Computed values

formula	space group	method	density [g/cm³]	energy above competing phases [meV/atom]	states at Fermi level [per eV per atom]
CaTmAu2	Fm-3m	DFT-r2SCAN	11.24	57	0.63